Simulation summary

thermal ALD of HfSi on HfSi(210) with Si termination (lattice axes b < c < a), Hf(N(CH$_{3}$)$_{2}$)4 then SiCl$_{4}$ then H$_{2}$, doses: 10 Pa for 2 s then 100 Pa for 10 s then 100 Pa for 10 s, with 5 s purges
functional: a mean-field microkinetic model on rev-vdW-DF2 (worse than guessing on published processes)
remark: this model missed its lab check; growth from the precursor alone may be false; the model has no sink for the precursor's carbon, so any that stays limits growth; whether it grows is reversed if a metal atom can join or leave the film with one halogen; saturation is unsure, as dense layers rebuild the surface; no growth of HfSi, with solid C favoured; that may be false, as this functional puts deposition too far uphill
net growth per cycle of hafnium at a deposition temperature of 100 °C: 0.00 atoms/nm²
net growth per cycle of silicon at a deposition temperature of 100 °C: 0.00 atoms/nm²
net growth per cycle of hafnium at a deposition temperature of 200 °C: 0.013 atoms/nm²
net growth per cycle of silicon at a deposition temperature of 200 °C: 0.031 atoms/nm²